We ran PBEsol on MoAg (space group Pmma) (with the lattice vectors of MoIr) and found that its average distance from each atom to its closest neighbor is 2.614 Å and its Ag-site bond length averaged over the 12 nearest neighbours is 2.743 Å.
We ran PBEsol on Pt₂Ga₃ (space group P3̄m1) (with the lattice vectors of Ni₂Ga₃) and found that its average distance from each atom to its closest neighbor is 2.355 Å and its Pt-site bond length averaged over the 11 nearest neighbours is 2.552 Å.
We ran r2SCAN on Ge₂SiC (space group P4̄m2) (ε_biax = +3% in the (001) plane, all other strains zero) and found that its average distance from each atom to its closest neighbor is 2.195 Å, its minimum first-shell coordination distance d_min of Ge is 2.142 Å and its largest Ge–ligand distance in the first coordination shell is 2.357 Å.
We ran PBEsol on sphalerite (ZnS) (ε_biax = +2.4% in the (001) plane, all other strains zero) and found that its average distance from each atom to its closest neighbor is 2.354 Å, its minimum first-shell coordination distance d_min of S is 2.354 Å and its largest S–ligand distance in the first coordination shell is 2.354 Å.
We ran PBEsol on ZnGeN₂ (space group R3̄m) (ε_biax = +1% in the (0001) plane, all other strains zero) and found that its average distance from each atom to its closest neighbor is 2.090 Å, its minimum first-shell coordination distance d_min of Ge is 2.045 Å and its largest Ge–ligand distance in the first coordination shell is 2.045 Å.
We ran PBEsol on Na (space group C2/m) (remark: doubtful) and found that its average distance from each atom to its closest neighbor is 3.647 Å, its a is 6.280 Å, its cell parameter along the b axis is 3.710 Å, its unit-cell edge length c is 9.339 Å and its minimum distance from Na to any other atom is 3.647 Å.
When Ti2CN (space group R3m) (on the lattice of Hf2CN) is calculated with PBEsol, the average distance from each atom to its closest neighbor is 2.113 Å and the Ti-site bond length averaged over the 4 nearest neighbours is 2.132 Å.
When orthorhombic SiS₂ (+3.6% axial strain along [100] at fixed cross-section) is calculated with PBE+D3(BJ), the average distance from each atom to its closest neighbor is 2.142 Å, the minimum first-shell coordination distance d_min of S is 2.142 Å and the largest S–ligand distance in the first coordination shell is 2.142 Å.
When Li2RhIn (space group F-43m) (on the lattice of Li2AgIn) is calculated with PBEsol, the average distance from each atom to its closest neighbor is 2.806 Å and the Rh-site bond length averaged over the 8 nearest neighbours is 2.806 Å.
We ran PBEsol on TaMo₃ (space group P4/mmm) (with the lattice vectors of WMo₃) and found that its average distance from each atom to its closest neighbor is 2.706 Å and its Ta-site bond length averaged over the 8 nearest neighbours is 2.735 Å.
When antifluorite Na₂Te (+1.6% axial strain along [110] at fixed cross-section) is calculated with PBEsol, the average distance from each atom to its closest neighbor is 3.140 Å, the minimum first-shell coordination distance d_min of Te is 3.140 Å and the largest Te–ligand distance in the first coordination shell is 3.164 Å.
When GaAlP₂ (space group P3m1) (+2% axial strain along [0001] at fixed cross-section) is calculated with PBEsol, the average distance from each atom to its closest neighbor is 2.370 Å, the minimum first-shell coordination distance d_min of Ga is 2.371 Å and the largest Ga–ligand distance in the first coordination shell is 2.395 Å.
We ran PBEsol on B1 CaO (ε_biax = +3.6% in the (001) plane, all other strains zero) and found that its average distance from each atom to its closest neighbor is 2.388 Å, its minimum first-shell coordination distance d_min of O is 2.388 Å and its largest O–ligand distance in the first coordination shell is 2.474 Å.
When blue gold (AuIn₂) (+1% axial strain along [001] at fixed cross-section) is calculated with PBEsol, the average distance from each atom to its closest neighbor is 2.843 Å, the minimum first-shell coordination distance d_min of Au is 2.843 Å and the largest Au–ligand distance in the first coordination shell is 2.843 Å.
When Pt (space group Fm3̄m) (under +1.2% shear between [110] and [001]) is calculated with PBEsol, the average distance from each atom to its closest neighbor is 2.759 Å, the minimum first-shell coordination distance d_min of Pt is 2.759 Å and the largest Pt–ligand distance in the first coordination shell is 2.782 Å.
When K₂NiF₆ (space group Fm3̄m) (with the lattice vectors of K₂SiF₆) is calculated with r2SCAN, the average distance from each atom to its closest neighbor is 2.019 Å and the Ni-site bond length averaged over the 6 nearest neighbours is 1.784 Å.